Computed values

When the reaction O-H* + Cu(hfac)2 → O-Cu(hfac)* + Hhfac (Cu(hfac)2 = bis(hexafluoroacetylacetonato)copper) on SiOCH, modeled as methylated amorphous SiO2 with 2.8 Si-CH3 and 1.4 OH per nm² (lateral cell area 2.90 nm², under 10 Pa of gas) is calculated with transition-state theory on ωB97M-V//r²SCAN+rVV10 (remark: r2SCAN+rVV10 missed its lab check on sticking probabilities; one patch of a glass that a learned potential made; the slab may have a lower form), the Arrhenius activation energy for reaction from the adsorbed state (250 °C) is 1.27 eV, the log10(k/s⁻¹) from the adsorbed state at 250 °C is 0.4 and the log10 of the reaction probability per impingement at T = 250 °C is -6.6.
We ran transition-state theory on r²SCAN+rVV10 on the reaction [C4H9S]* + HfCl4 → Cl* + [C4H9S]HfCl3 at a full inhibitor layer of butanethiol (bound by BuSH → C4H9S* + ½ H2; 5.9 per nm²), less one molecule per cell, on clean Cu(100) surface (lateral cell area 1.01 nm², under 10 Pa of gas) (remark: not checked against measurements; from a constrained structure, not a true saddle; the reference layer relaxed to a lower form; the top may be a constrained point on the way into the layer; with estimated vibrations) and found that its Arrhenius activation energy for reaction from the adsorbed state (250 °C) is 0.69 eV, its log10 of the prefactor of the reaction from the adsorbed state in s⁻¹ at 250 °C is 13.3, its log10(k/s⁻¹) from the adsorbed state at 250 °C is 6.6, its log10 of the rate constant of the reverse reaction in s⁻¹ at 250 °C is 8.4 and its log10 of the reaction probability per impingement at T = 250 °C is -6.7.
When the reaction O-H* + HfCp(NMe2)3 → O-Hf(C5H5)(NMe2)2* + HNMe2 (HfCp(NMe2)3 = (cyclopentadienyl)tris(dimethylamido)hafnium) at a full inhibitor layer of acetic acid (bound by AcOH + OH* → C2H3O2* + H2O; 6.7 per nm²), less one molecule per cell, on amorphous HfO2 with 6.7 OH per 100 Å² of surface (lateral cell area 1.19 nm², under 10 Pa of gas) is calculated with transition-state theory on ωB97M-V//r²SCAN+rVV10 (remark: not checked against measurements; a surface atom is drawn up, over an unknown barrier; from a constrained structure, not a true saddle; one patch of a glass that a learned potential made; the inhibitors move aside, over an unknown barrier; the top may be a constrained point on the way into the layer; with estimated vibrations), the Arrhenius activation energy for reaction from the adsorbed state (250 °C) is 2.10 eV, the log10(k/s⁻¹) from the adsorbed state at 250 °C is -12.2 and the log10 of the reaction probability per impingement at T = 250 °C is -23.7.
We ran transition-state theory on optB88-vdW//r²SCAN+rVV10 on the reaction Ru(chd)(CO)3 → Ru(chd)(CO)2* + CO* (Ru(chd)(CO)3 = tricarbonyl(1,3-cyclohexadiene)ruthenium) at a full inhibitor layer of 3-hexyne (bound by hexyne → C6H9* + ½ H2; 2.8 per nm²), less one molecule per cell, on clean TiN(100) (lateral cell area 1.78 nm², under 10 Pa of gas) (remark: not checked against measurements; from a constrained structure, not a true saddle; with estimated vibrations) and found that its Arrhenius activation energy for reaction from the adsorbed state (250 °C) is 0.94 eV, its log10(k/s⁻¹) from the adsorbed state at 250 °C is 4.0, its log10 of the rate constant of the reverse reaction in s⁻¹ at 250 °C is 11.4 and its base-10 logarithm of the per-site forward rate in s⁻¹ at 250 °C, assuming no reverse reaction is -1.4.